First-principles data

a-InGaZnO$_{4}$ at a low density of 5.24 g/cm³, O atom (neighbours Zn at 2.00 Å (which has 5 O), In at 2.04 Å (5 O), In at 2.05 Å (5 O)), melt-quench model no. 2, without defects, 1 eV smearing, energy calibration from the experimental ZnO peak position by r²SCAN with half a core hole (remark: not checked against measurements; a learned potential made the glass) => O K-edge XANES peak height (absolute cross section, peak 1 of 4) 0.95 Mb, oxygen K-edge photoabsorption cross section at peak 2 of 4 0.82 Mb, O K-edge absorption cross section at the 3rd of 4 peaks 0.64 Mb, maximum cross-section of the 4th of 4 peaks in the O K-edge absorption spectrum 0.44 Mb